DFT results

tetragonal BaGe2PtSn (I4mm)
functional: r²SCAN+SOC
D(E) averaged from about 0.4 eV below to about 0.4 eV above EF: 0.345 states/eV per atom

PdAgZn2 (Fm-3m), (110) surface, 6.5 Å film
functional: rev-vdW-DF2
D(E) averaged from about 0.2 eV below to about 0.2 eV above EF: 0.384 states/eV per atom

ZrS2Br2, sheet
functional: DFT (PBEsol)
ionization energy: 6.14 eV

tetragonal NiSiSr (P4/nmm), neutral strontium vacancy, 24-atom cell, μi = μi(pure element)
functional: DFT (PBEsol)
E_form: 2.59 eV

rhombohedral AuBi8Ni3(0001) (R-3), 7.5-Å-thick slab
functional: DFT (PBEsol)
remark: doubtful: the cells may differ in a second way, such as a distortion that only some of them made, so their differences needn't come from the stated change
D(E) averaged from about 0.2 eV below to about 0.2 eV above EF: 0.571 states/eV per atom

phi-Al10Mn3, nickel at the aluminum position (12-fold site), substituted fraction x = 1/20
functional: DFT (r2SCAN)
remark: doubtful
ΔE_sub: 0.04 eV

monoclinic N5Nb2Zr3(100) (C2/m), 4.6-Å-thick slab
functional: DFT (r2SCAN)
work function Φ: 4.33 eV

Ga3Al4P2As5 (R3m), Ge substituting for As (site 1 of 5), 1 in 15
functional: hybrid DFT (HSE06)
calculated max. energy gap near EF: 1.255 eV
calculated energy gap between occupied and unoccupied states: 0.000 eV